## B4HgO7 in Pmn21, 300 K
r²SCAN results
κ-weighted median phonon group velocity for transport along the most conductive direction: 2.4 km/s
median phonon scattering time for heat-carrying modes in the direction of best heat conduction: 2.4 ps

## GeSSe in P21/c, 600 K
r2SCAN+rVV10 results
median heat-carrier speed in the least thermally conductive direction: 0.98 km/s
median lifetime of the phonons responsible for heat conduction along the hardest heat-flow direction: 9.2 ps

## CrNbSSe4 in P21/m, 600 K
r2SCAN+rVV10 results
κ-weighted median phonon group velocity for transport along the most conductive direction: 1.7 km/s
median phonon scattering time for heat-carrying modes in the direction of best heat conduction: 7.1 ps

## Au3ScO6 in P-1, at 600 K
r²SCAN results
median heat-carrier speed in the least thermally conductive direction: 1.4 km/s
median lifetime of the phonons responsible for heat conduction along the hardest heat-flow direction: 6.4 ps

## Mg2P2Se6 in C2/m, 300 K
r2SCAN+rVV10 results
κ-weighted median phonon group velocity for transport along the most conductive direction: 2.2 km/s
median phonon scattering time for heat-carrying modes in the direction of best heat conduction: 20 ps

## BaO6Te2 in Cmcm, 600 K
r²SCAN results
median heat-carrier speed in the least thermally conductive direction: 2.0 km/s
median lifetime of the phonons responsible for heat conduction along the hardest heat-flow direction: 3.3 ps

## Ge2Te3 in P-31m, 300 K
r2SCAN+rVV10 results
median heat-carrier speed in the least thermally conductive direction: 1.2 km/s
median lifetime of the phonons responsible for heat conduction along the hardest heat-flow direction: 34 ps

## Ba2Cr7Ga2O22Sn2Zn2 in P-3m1, 600 K
r2SCAN+U results
κ-weighted median phonon group velocity for transport along the most conductive direction: 2.0 km/s
median phonon scattering time for heat-carrying modes in the direction of best heat conduction: 4.5 ps

## CoMn4O8 in C2/m, 300 K
r2SCAN+U results
κ-weighted median phonon group velocity for transport along the most conductive direction: 3.2 km/s
median phonon scattering time for heat-carrying modes in the direction of best heat conduction: 5.2 ps

## Pt5Se4 in P21/c, 300 K
r²SCAN results
κ-weighted median phonon group velocity for transport along the most conductive direction: 1.7 km/s
median phonon scattering time for heat-carrying modes in the direction of best heat conduction: 35 ps

## IrMg2O8Rh in Cmmm, 600 K
r²SCAN results
median heat-carrier speed in the least thermally conductive direction: 2.4 km/s
median lifetime of the phonons responsible for heat conduction along the hardest heat-flow direction: 7.0 ps

## Ba4Bi2O in I4mm, at 300 K
r2SCAN+rVV10 results
median heat-carrier speed in the least thermally conductive direction: 1.1 km/s
median lifetime of the phonons responsible for heat conduction along the hardest heat-flow direction: 20 ps